Simulation summary

DFT (PBEsol) gives Ta$_{2}$Mo$_{2}$CN$_{3}$ in Pm, No. 6 a bulk modulus of 366 GPa.
MACE-MPA-0 (machine-learned potential) predicts that zinc silicon nitride (ZnSiN$_{2}$) in P3m1, No. 156 has a bulk modulus of 165 GPa.
DFT (PBEsol) predicts that Mg$_{2}$Hf$_{5}$Zr$_{3}$Zn$_{2}$ in Imm2, No. 44 has a bulk modulus of 87 GPa.
hybrid DFT (HSE06) predicts that HfIn$_{6}$ in Fm$\bar{3}$m, No. 225 has a bulk modulus of 59 GPa.
PET-OMat-S (machine-learned potential) gives Ga$_{5}$PAs$_{2}$Sb$_{2}$ in Imm2, No. 44 a bulk modulus of 54 GPa.
DFT (PBEsol) gives CaCrO4 in I41/amd a bulk modulus of 78 GPa. Measurements on CaCrO4 (I41/amd) find a bulk modulus of 103.7 GPa.
hybrid DFT (HSE06) gives Ni$_{4}$ZnCuAl$_{2}$ in Cmmm, No. 65 a bulk modulus of 169 GPa.
DFT (PBEsol) predicts that LaPdP in P$\bar{6}$m2, No. 187 has a bulk modulus of 114 GPa.
DFT (r2SCAN) gives BiSb7 in R3m a bulk modulus of 33 GPa.
PET-OMAD-S (machine-learned potential) predicts that CaMgSn in Pnma, No. 62 has a bulk modulus of 40 GPa.
DFT (PBEsol) predicts that TaTiC in P31m, No. 157 has a bulk modulus of 233 GPa.
PET-OMat-S (machine-learned potential) predicts that Y$_{3}$ScCu$_{4}$ in P4/mmm, No. 123 has a bulk modulus of 73 GPa.
MACE-MPA-0 (machine-learned potential) gives Hf$_{3}$TaPd$_{2}$Si$_{4}$ in Cm, No. 8 a bulk modulus of 181 GPa.
DFT (PBEsol) gives ordered ZnS0.25Se0.25Te0.5 in P3m1, #156 a bulk modulus of 58 GPa.
MACE-MPA-0 (machine-learned potential) predicts that TaMoVCrC$_{2}$ in P4mm, No. 99 has a bulk modulus of 298 GPa.
PET-OMAD-S (machine-learned potential) gives ScInS$_{2}$ in R3m, No. 160 a bulk modulus of 50 GPa.
hybrid DFT (HSE06) predicts that Ti$_{6}$Ga$_{2}$C in P4/mmm, No. 123 has a bulk modulus of 147 GPa.
DFT (PBEsol) predicts that CuNi$_{2}$InSb in P3m1, No. 156 has a bulk modulus of 131 GPa.
PET-OMAD-S (machine-learned potential) gives CdPbSe$_{2}$ in C2/m, No. 12 a bulk modulus of 56 GPa.
DFT (r2SCAN) gives ordered In0.25Ga0.25Al0.5Sb in C2/m, #12 a bulk modulus of 60 GPa.
PET-OMAD-S (machine-learned potential) gives ZrNiSi2 in P4/nmm a bulk modulus of 137 GPa.
PET-OMat-S (machine-learned potential) predicts that In$_{5}$N$_{4}$P in R3m, No. 160 has a bulk modulus of 99 GPa.
hybrid DFT (HSE06) gives V$_{2}$In in I4/mmm, No. 139 a bulk modulus of 150 GPa.
SevenNet-l3i5 (machine-learned potential) predicts that Ta$_{4}$CN in P$\bar{3}$m1, No. 164 has a bulk modulus of 263 GPa.
hybrid DFT (HSE06) gives SrNiSi in P4/nmm, No. 129 a bulk modulus of 30 GPa.
DFT (PBEsol) gives MgCdSeTe in R3m, No. 160 a bulk modulus of 43 GPa.
DFT (PBEsol) predicts that CuGeAsSe in R3m, No. 160 has a bulk modulus of 72 GPa.
PET-MAD-S 1.6 (machine-learned potential) gives HfTi$_{5}$N$_{6}$ in P$\bar{6}$m2, No. 187 a bulk modulus of 254 GPa.
DFT (PBEsol) gives Be$_{2}$Zn$_{2}$SeTe$_{3}$ in Cm, No. 8 a bulk modulus of 58 GPa.
PBE0 gives Rb$_{2}$K$_{2}$BeAs$_{2}$ in R$\bar{3}$m, No. 166 a bulk modulus of 16 GPa.
hybrid DFT (HSE06) predicts that Hf$_{2}$SeS in Imma, No. 74 has a bulk modulus of 114 GPa.
PET-MAD-S 1.6 (machine-learned potential) gives LuAlCO in P6$_{3}$mc, No. 186 a bulk modulus of 162 GPa.